Within r²SCAN, LiIBr2 (P6_3/mmc) (remark: doubtful) is found to have a static dielectric constant of 14.4.
CsRbLi4Sb2 (Pmm2) was studied in PBEsol, where its volume equals 29.9 Å³ per atom.
Sn3Si2Ge (Imm2) (-1% biaxial strain in the (001) plane) was studied in PET-OMat-S+D3(BJ) (machine-learned potential) (remark: without LO-TO splitting), where its highest zone-center phonon equals 386 cm⁻¹.
Within r²SCAN, Zn2AuRh3 (P4/mmm) is found to have a lattice constant a of 2.971 Å, a lattice constant c of 9.608 Å, a density of 12.46 g/cm³, a mean distance to the nearest neighbour of 2.603 Å and a mean distance from Rh to its 12 nearest neighbours of 2.753 Å.